r2SCAN+rVV10//rev-vdW-DF2 gives the reaction Rh(MeCp)(chd)* → Rh(MeCp)* + chd* on Rh(111) precovered with 7.6 O per nm² (1.57 nm² cell, chd: 1,3-cyclohexadiene) (remark: the same calculation in rev-vdW-DF2 missed its lab check on clean surfaces' barriers; the layer has a lower arrangement that the search missed; the search may have missed a lower arrangement of the layer; DFT didn't follow the whole path; the slab's lower magnetic state isn't used; it binds differently on the clean surface; the clean surface's value is doubtful) an energy of the transition state less that on the clean surface, both relative to the gas of 0.02 eV.
rev-vdW-DF2 gives SiH(CH₃)₃* dissociation to SiH(CH₃)₂* + CH₃* on Ru(0001) with 2.5 acac/nm² preadsorbed (1.59 nm² cell, acac: acetylacetonate) (remark: this method missed its lab check on clean surfaces' barriers; the saddle has no imaginary mode on a rigid slab; DFT didn't follow the whole path; an earlier saddle may be higher; the clean surface's cell may differ in width) an energy of the transition state less that on the clean surface, both relative to the gas of -0.04 eV.
r2SCAN+rVV10//rev-vdW-DF2 gives the reaction CH3CH(CH3)OH* → CH3C(CH3)OH* + H* on Mo(110) precovered with 2.3 (Cp) per nm² (1.75 nm² cell) (remark: the same calculation in rev-vdW-DF2 missed its lab check on clean surfaces' barriers; the clean surface's cell may differ in width) an energy of the transition state less that on the clean surface, both relative to the gas of 0.34 eV.
RPBE//rev-vdW-DF2 predicts that the reaction CH3OH* → CH3* + OH* on Ir(111) precovered with 1.9 hfac per nm² (1.61 nm² cell, hfac: hexafluoroacetylacetonate) (remark: the clean surface's cell may differ in width) has an energy of the transition state less that on the clean surface, both relative to the gas of 0.35 eV.